## Cu₄Y₄O₄SeS₃ (space group I4mm, tetragonal)
HSE results
calculated band-gap energy: 2.6 eV

## ordered Pb₂SnSe₂.₅Te₀.₅ (space group P3m1, trigonal), neutral vacant Pb site (VPb) (site 2 of 4), 36 atoms/cell
r²SCAN results
average nearest-neighbor outward relaxation at the defect site: 0.071 Å
greatest distance moved by any host atom: 0.191 Å

## Ca₂BN (space group C2/m, monoclinic), neutral native Ca interstitial (Caᵢ), 24 atoms/cell
r²SCAN results
remark: doubtful: a label or description may not fit the structure that was computed
greatest distance moved by any host atom: 2.104 Å

## Mn6CN2 (space group P-31m)
OFR2 results
electronic density of states near the Fermi level (within about 0.4 eV): 0.636 states/eV per atom
spin polarization around the Fermi energy: 10.29 %
largest single-site spin moment (m_max): 2.325 μB